Simulation summary

DFT (r2SCAN) predicts that Mo₂Ca₂Sr₃BaO₁₂ (space group R3m, No. 160) has a band-gap shift per unit pressure of 10.0 meV/GPa, a computed derivative of the band gap with respect to ln V of -1.14 eV and a K of 114 GPa. DFT (r2SCAN) predicts that CuScB₄ (space group Pbam, No. 55) has an Im ε_inter at ħω = 3 eV of 11 and an Im ε_inter at ħω = 5 eV of 8.2.